compound & symmetry & system & method & remark & result \\
\hline
Ge–Si bond cleavage in Ge(SiH$_{3}$)(OH)$_{2}$-SiH$_{3}$ (a cluster model of SiGe) by HF$_{2}$⁻ in aqueous solution & - & 1 further explicit water, etchant at 1 mol/L, associative path & ωB97M-V/SMD//B3LYP-D4 & this method missed its lab check; rough, as its top isn't a saddle; with so few waters the separated reactants lie too high, so the etchant seems too reactive; ωB97M-V's barriers for Ge and SiGe are far above those from measured etch rates & ΔG‡ at 25 °C (maximum rise in G from the reactants or any prior minimum) 129.8 kJ mol⁻¹; log10 k (Eyring, per bond, k in s⁻¹, 25 °C, 1 M etchant) -9.9; dilute-limit log k at 25 °C (k = second-order Eyring rate constant per bond in M⁻¹ s⁻¹) -9.9 \\
Ir-doped W(110) (one substitutional Ir in the topmost layer) & - & - & BEEF-vdW on rescaled rev-vdW-DF2 geometries & the same calculation in rev-vdW-DF2 missed its lab check on pure metals & substitution energy of Ir for W relative to bulk Ir and bulk W -0.63 eV; segregation energy relative to the equivalent site 4.4 Å below the surface (negative if this site is favored) -1.36 eV \\
Σ51 (1 1 10)[1-10] symmetric tilt grain boundary in bcc Ta & - & - & RPBE & the same calculation in r2SCAN missed its lab check & interfacial energy of the grain boundary 1.036 J/m² \\
0.25 ML O(hcp)/Ru(0001)-(2×2) & - & O atom (bonded to C, and to Ru of the surface; one of 3 alike) of intact adsorbed tricarbonyl(1,3-cyclohexadiene)ruthenium, areal coverage of 0.99 per square nanometer & r2SCAN on r2SCAN+rVV10 geometries & - & Bader charge on O in the ground state -1.12 e; Bader charge of O with the core hole (hole charge included) -0.74 e; adsorbate Bader electron gain in the core-hole state (overstates charge transfer) 0.85; difference between the highest and lowest initial-state O 1s shifts of like atoms 0.15 eV \\
the gas-phase reaction Hf(N(CH3)2)3Cp → Hf(N(CH3)2)3 + Cp & - & - & RPBE//PBE0-D3(BJ) & not checked against measurements & Δ$_{r}$H(298 K) 317.4 kJ mol⁻¹ \\
the aqueous equilibrium [Ni(C3H4N2)(H2O)5]²⁺ ⇌ [Ni(C3H4N2)(OH)(H2O)4]⁺ + H⁺ & - & ligand, in any protonation state: pyrazole & r2SCAN-D4/SMD//B3LYP-D4 with no outer waters and a literature proton hydration energy & the same calculation in ωB97M-V/SMD missed its lab check; the method's mean absolute error on like measurements is 4.0 log units & −log K$_{a}$ at 25 °C 9.4 \\
CCHCH2CHCCCH2CO adsorbed on Ir(111) & - & - & rev-vdW-DF2 & - & adsorbate net charge from Bader charge analysis -0.75 e; work-function difference between the surface with and without the adsorbate, one adsorbate per 1.03 nm² -0.89 eV; harmonic ν$_{max}$ of the adsorbate 3038 cm-1 \\
gas-phase electron-impact dissociative ionization CH$_{3}$CHF + e⁻ → CH$_{3}$⁺ + CHF + 2e⁻ & - & parent molecule: 1-fluoroethyl radical & r2SCAN-D4//ωB97X-D3(BJ) & not checked against measurements & 0 K thermochemical threshold energy 14.03 eV \\
α-cristobalite SiO$_{2}$(101) slab terminated by 4.9 single Si–OH groups per nm² of surface & - & etch step (*O)3Si(OCH3) + H2O(g) → (*O)3Si(OH) + CH3OH(g) (H2O replacing OCH3), in-plane cell area of 1.63 nm² & HSE06-D3(BJ)//r2SCAN+rVV10 & r2SCAN+rVV10 missed its lab check on barriers & E$_{a}$ (from the adsorbed state) 1.64 eV; barrier height relative to the separated reactants 0.95 eV; reverse barrier height measured from the adsorbed product state 1.49 eV \\
CH$_{3}$CCH(ads) → CH$_{3}$CC(ads) + H(ads) on the Mo(110) surface & - & - & harmonic transition-state theory on r2SCAN+rVV10//rev-vdW-DF2 & the same calculation in rev-vdW-DF2 missed its lab check on barriers & log10 of the rate constant of the forward reaction in s⁻¹ at 200 °C 2.9; log10 of the rate constant of the forward reaction in s⁻¹ at 300 °C 4.8; log10 of the rate constant of the forward reaction in s⁻¹ at 400 °C 6.1; log10(k$_{rev}$/s⁻¹) at 300 °C, per site at unit coverages 3.0; log₁₀ of the surface reaction probability per collision from the gas phase at 300 °C 0.0 \\
CHOH adsorbed on Si-terminated MnP-type RhSi(011) (axes b < a < c) & - & - & RPBE//rev-vdW-DF2 & the same calculation in rev-vdW-DF2 missed its lab check & ΔE$_{form}$ with CH$_{4}$, H$_{2}$O and H$_{2}$ gases as the energy reference 2.15 eV \\
a free-standing (-101) film of 8 cation layers cut from monoclinic (P21/c) HfO2 & - & with 1 H2O taken up on each face per 35 Å² cell & r2SCAN+rVV10 & the same calculation in HSE06 missed its lab check; sensitive to the arrangement of H; the k-mesh can miss a band edge & ionization energy from the bulk VBM averaged over both surfaces 6.99 eV \\
β-silicon nitride & P6$_{3}$/m & Au incorporated on the Si sublattice (AuSi), defect charge of -1 & r2SCAN & the ground state's spin is unsure & Q_N (Bader, single atom at r = 3.0 Å from the defect centre) -2.27 e; ⟨q$_{Bader}$⟩ over 2 Si atoms at 3.1 Å from the defect centre 3.08 e; ⟨q$_{Bader}$⟩ over 2 Si atoms at 3.2 Å from the defect centre 3.09 e; Q_Si (Bader, single atom at r = 3.3 Å from the defect centre) 3.08 e; Q_N (Bader, single atom at r = 3.4 Å from the defect centre) -2.32 e; Q_Si (Bader, single atom at r = 3.4 Å from the defect centre) 3.08 e \\
OH-terminated amorphous Al$_{2}$O$_{3}$ (7.2 OH nm⁻²) & - & reaction O-H* + Ru(EtCp)2 → O-Ru(EtCp)* + EtCpH (Ru(EtCp)2 = bis(ethylcyclopentadienyl)ruthenium) at a full inhibitor layer of bis(dimethylamino)dimethylsilane (bound by SiMe2(NMe2)2 + H* → SiC4H12N* + C2H7N; 1.8 per nm²), less one molecule per cell,, 10 Pa gas pressure, 1.11 nm² cell & transition-state theory on HSE06-D3(BJ)//r2SCAN+rVV10 & not checked against measurements; an unconfirmed saddle; one patch of a glass that a learned potential made; the slab has a lower form; with estimated vibrations & lg(r$_{net}$ / s⁻¹) per site, competing pathways excluded, T = 150 °C -14.0; lg(r$_{net}$ / s⁻¹) per site, competing pathways excluded, T = 250 °C -11.6; lg(r$_{net}$ / s⁻¹) per site, competing pathways excluded, T = 350 °C -10.1 \\
ReCl$_{5}$ + Si$_{2}$H$_{6}$ → ReHCl$_{4}$ + SiH$_{3}$SiH$_{2}$Cl (gas-phase ligand exchange) & - & - & transition-state theory with Eckart tunneling on ωB97M-V//ωB97X-D3(BJ) & not checked against measurements; strong spin-orbit coupling is left out & log10 of the ratio of reaction rate to collision rate at 100 °C in the high-pressure limit -10.5; log10 of the ratio of reaction rate to collision rate at 200 °C in the high-pressure limit -9.4; log10 of the ratio of reaction rate to collision rate at 300 °C in the high-pressure limit -8.6; log10 of the ratio of reaction rate to collision rate at 400 °C in the high-pressure limit -8.1 \\
gaseous GeF(NH2)3 & - & name: triaminofluorogermane & binary-encounter-Bethe (BEB) theory on Hartree-Fock orbitals with an ωB97M-V threshold & not checked against measurements & total ionization cross section at an incident electron energy of 100 eV 11.2 Å²; total ionization cross section at an incident electron energy of 200 eV 9.29 Å²; total ionization cross section at an incident electron energy of 500 eV 5.63 Å²; total ionization cross section at an incident electron energy of 1000 eV 3.46 Å² \\